Crystal & Space group & System & Functional & Remark & Theoretical band gap [eV] \\
\hline
HgSb$_2$SeSCl$_2$ & Cm & +2% equibiaxial strain in (100) & DFT-LDA & doubtful: it relaxed to a cell whose proportions differ from the given one's by over 8% & 0.66 \\
RbKCuP & P21/m & - & r2SCAN meta-GGA & - & 1.32 \\
CrPt$_2$ & Immm & - & HSE06 hybrid DFT & not the ground state; doubtful & 0.00 \\
V$_4$AuAlB$_2$ & P$\bar{6}$m2 & in the unit cell of V$_4$AuAlC$_2$ & TPSS & - & 0.00 \\